First-principles data

Formula, Space group, Theory, Remark, Result
MgNbRu₂, "Fm3̄m, No. 225", r2SCAN meta-GGA, "metallic, and in good metals electrons carry most of the heat", bulk over shear modulus 2.27; longitudinal sound speed 6.06 km/s; transverse sound speed 3.19 km/s; mean sound speed 3.57 km/s; Debye temperature 430 K; minimum lattice thermal conductivity 1.1 W/(m K)
Mg2ZnSeS2, Cmc21, r2SCAN shifted to the HSE06 gap, -, refractive index at 589 nm (along a) 2.18; refractive index at 589 nm (along b) 2.19; refractive index at 589 nm (along c) 2.21